{"formula": "Ga2ScIn3N6", "sg": "P1", "xc": "PET-OMat-S (machine-learned potential)", "formation enthalpy [eV per atom]": -0.4}
{"formula": "La2NTe", "sg": "P4/nmm", "xc": "WC", "formation enthalpy [eV per atom]": -1.6}